Simulation summary

## Al3In2P2As3 in R3m, -1.5% biaxial strain parallel to (11-20)
PBEsol results
mean atomic volume: 23.4 Å3/atom

## BaSrCr2O6 in Fm-3m, +3% biaxial strain in the (001) plane, other dimensions held
PBEsol results
net magnetization: 0.00 μB/atom

## VTiHfN3 in P3m1, +1.6% biaxial strain parallel to (10-10)
PBEsol results
N(E) within ~0.2 eV of EF: 0.493 states/eV per atom
strain energy: 8.479 meV atom⁻¹
average in-plane stress (tensile positive): 8.703 GPa

## InLaN2 in P4/mmm, pressurized to 6 GPa
PBEsol+D3 results
N(E) within ~0.2 eV of EF: 0.297 states/eV per atom
average vF: 3.220 10⁵ m/s

## Tl2ClBr in P4mm
PET-MAD-S 1.6 (machine-learned potential) results
E_f: -1.14 eV atom⁻¹

## CaB2SnO6 in R-3
LAK results
calculated minimum vertical band gap: 5.185 eV

## CdMg3S2Te2 in Cmm2
r2SCAN results
CBM effective mass: 0.24 m_e

## GaCuSiO4 in Cc
r2SCAN results
shortest Si nearest-neighbour distance: 1.594 angstrom
d_max from Si to its first coordination shell: 1.690 angstrom